When Ca2PdN (Cmcm) is calculated with DFT-r2SCAN, the E_form is -0.7 eV per atom.

When Ti2FeSb (P21/m) is calculated with DFT-r2SCAN, the magnetic moment per atom is 0.0 μB/atom.

When orthorhombic In2Au7Ag2 (Immm) is calculated with DFT-r2SCAN, the V/N is 19 Å³ per atom.

We ran DFT-r2SCAN on trigonal Rh12Y2P7 (P-3) and found that its elastic stiffness C15 is 0.6 GPa.

We ran DFT-r2SCAN on trigonal InCu8Mg3 (P3m1) and found that its E_form is -0.1 eV per atom.

When orthorhombic SnAuTe (Pmn2_1) is calculated with r²SCAN+rVV10, the elastic stiffness C11 is 102 GPa, the elastic stiffness C12 is 58.8 GPa, the elastic stiffness C13 is 48.8 GPa, the elastic stiffness C22 is 92.2 GPa, the elastic stiffness C23 is 67.6 GPa and the elastic stiffness C33 is 115 GPa.

We ran DFT-r2SCAN on Ti2NbFe3 (P4/mmm) and found that its modulus of the niobium nuclear quadrupole coupling e²Qq/h is 4.34 MHz and its highest-frequency Nb NQR line is 0.724 MHz.

We ran DFT-r2SCAN on the Mössbauer signal from 121Sb nuclei in monoclinic Mo2SbSe2 (P2_1/m) and found that its chemical isomer shift of antimony with respect to InSb is 0.08 mm/s, its Sb quadrupole coupling constant is -13.51 mm/s, its main component V_zz of the EFG tensor at Sb is 30.8 ×10²¹ V/m² and its Sb quadrupolar asymmetry parameter η_Q is 0.36.

We ran DFT-r2SCAN on cubic NbTaTiZr (F-43m) and found that its CIE L* is 73, its a* coordinate in CIELAB color space is 7, its CIELAB b* (+ yellow, − blue) is -1 and its chroma C* is 7.

When monoclinic GaMnCaSrO5 (C2) is calculated with r²SCAN+U, the B/G is 2.05, the compressional wave velocity is 6.74 km s⁻¹, the v_t is 3.67 km s⁻¹, the average sound velocity is 4.09 km s⁻¹, the Debye characteristic temperature is 521 K and the amorphous limit of the lattice thermal conductivity is 1.4 W/m·K.

When monoclinic Cu2YTe3 (C2/m) is calculated with r²SCAN+rVV10, the elastic stiffness C11 is 62.8 GPa, the elastic stiffness C12 is 23.9 GPa, the elastic stiffness C13 is 36.7 GPa, the elastic stiffness C22 is 61.5 GPa, the elastic stiffness C23 is 26.6 GPa and the elastic stiffness C33 is 55.8 GPa.

When hexagonal AlHf4GeC2 (P-6m2) is calculated with DFT-r2SCAN, the 5d orbital population per Hf atom (occupied states) is 2.9, the 3p orbital population per Al atom (occupied states) is 2.2, the barycentre of the filled part of the Al 3p band referenced to the Fermi energy is -2.30 eV, the 4s orbital population per Ge atom (occupied states) is 1.4, the barycentre of the filled part of the Ge 4s band referenced to the Fermi energy is -8.79 eV and the 4p orbital population per Ge atom (occupied states) is 2.8.

We ran DFT-r2SCAN on weberite-type TaGd3O7 (C222_1) and found that its B/G is 1.75, its compressional wave velocity is 5.50 km s⁻¹, its v_t is 3.13 km s⁻¹, its average sound velocity is 3.48 km s⁻¹, its Debye characteristic temperature is 432 K and its amorphous limit of the lattice thermal conductivity is 1.1 W/m·K.

When Na3CrSiO4(CO3) (P21/m) is calculated with r²SCAN+U shifted to the HSE06 gap, the refractive index along the b axis at 589 nm is 1.62, the refractive index for 589 nm light polarised at an angle of 14° to the a-axis is 1.65 and the refractive index at 589 nm at 12° to the c axis is 1.70.

When CaSc3Rh4 (R-3m) is calculated with DFT-r2SCAN, the shortest Sc–Rh bond length is 2.71 Å and the shortest Ca–Rh bond length is 2.85 Å.

When Mn2VO3(PO4) (Cm) is calculated with r²SCAN+U, the electron effective mass is 4.70 m_e.